First-principles data

formula; symmetry; case; method; remark; result
BaCoO2; P3121; interstitial O; r2SCAN+U; -; "binding energy of a single interstitial O atom 1.61 eV; relaxation volume of one O interstitial 2.7 Å³; change in total magnetic moment of the cell on adding one O atom 0.00 μB"
In₃BiTe₄; I4/mmm, tetragonal; O at an interstitial site (Oᵢ); r2SCAN+rVV10; -; "binding energy of a single interstitial O atom 1.04 eV; relaxation volume of one O interstitial 6.7 Å³; change in total magnetic moment of the cell on adding one O atom 0.00 μB"
double perovskite FeMn₂SbO₆; -; interstitial O (Oᵢ); r2SCAN+U; -; "binding energy of a single interstitial O atom -1.07 eV; relaxation volume of one O interstitial 10.1 Å³; change in total magnetic moment of the cell on adding one O atom 0.00 μB"
SnPd₆Sb; P4/mmm, tetragonal; O at an interstitial site (Oᵢ); r2SCAN meta-GGA; -; "binding energy of a single interstitial O atom -0.39 eV; relaxation volume of one O interstitial 16.1 Å³; change in total magnetic moment of the cell on adding one O atom 0.00 μB"
GaTi₃C₂; P6₃/mmc, hexagonal; O at an interstitial site (Oᵢ); r2SCAN meta-GGA; -; "binding energy of a single interstitial O atom 3.03 eV; relaxation volume of one O interstitial 10.4 Å³"
ordered MgTe₀.₅Se₀.₅; R3m, rhombohedral; O at an interstitial site (Oᵢ); r2SCAN+rVV10; may include the filling of a band; binding energy of a single interstitial O atom 1.12 eV
o-terbium manganite; -; interstitial O (Oᵢ); r2SCAN meta-GGA; 4f moments left out; "binding energy of a single interstitial O atom -1.56 eV; relaxation volume of one O interstitial 3.0 Å³; change in total magnetic moment of the cell on adding one O atom 2 μB; unsigned volume change induced by one extra oxygen atom 3.03 Å³"
PdMoHf₂; P4/mmm, tetragonal; O at an interstitial site (Oᵢ); r2SCAN meta-GGA; -; "binding energy of a single interstitial O atom 3.45 eV; relaxation volume of one O interstitial 7.0 Å³; change in total magnetic moment of the cell on adding one O atom 0.00 μB"
VTi₅C₄; C2/m, monoclinic; O at an interstitial site (Oᵢ); r2SCAN meta-GGA; -; "binding energy of a single interstitial O atom 6.37 eV; relaxation volume of one O interstitial -0.1 Å³; change in total magnetic moment of the cell on adding one O atom 0.00 μB"
CuAg; P4/nmm; interstitial O; r2SCAN meta-GGA; -; "binding energy of a single interstitial O atom 0.56 eV; relaxation volume of one O interstitial 13.3 Å³; change in total magnetic moment of the cell on adding one O atom 0.00 μB"
Ta11V4; P42/mnm; interstitial O; r2SCAN meta-GGA; -; "binding energy of a single interstitial O atom 3.73 eV; relaxation volume of one O interstitial 7.0 Å³; change in total magnetic moment of the cell on adding one O atom 0.00 μB"
FeCaO₂; P4̄2₁m, tetragonal; interstitial O (Oᵢ); r2SCAN+U; -; "binding energy of a single interstitial O atom 1.88 eV; relaxation volume of one O interstitial 7.7 Å³; change in total magnetic moment of the cell on adding one O atom 0.00 μB; unsigned volume change induced by one extra oxygen atom 7.66 Å³"
IrY₃O; Cmcm, orthorhombic; interstitial O (Oᵢ); r2SCAN meta-GGA; -; "binding energy of a single interstitial O atom 5.59 eV; relaxation volume of one O interstitial 8.2 Å³; change in total magnetic moment of the cell on adding one O atom 0.00 μB"
FeCo10B3; Fm-3m; interstitial O; r2SCAN meta-GGA; -; "binding energy of a single interstitial O atom 0.81 eV; relaxation volume of one O interstitial 7.1 Å³; change in total magnetic moment of the cell on adding one O atom -0.31 μB"
CdZn4Te4S; Imm2; interstitial O; r2SCAN+rVV10; -; "binding energy of a single interstitial O atom 0.53 eV; relaxation volume of one O interstitial 10.6 Å³; change in total magnetic moment of the cell on adding one O atom 0.00 μB"
HfSc₄N₅; Immm, orthorhombic; O at an interstitial site (Oᵢ); DFT-LDA; -; "binding energy of a single interstitial O atom -0.09 eV; relaxation volume of one O interstitial 12.2 Å³; change in total magnetic moment of the cell on adding one O atom 0.00 μB"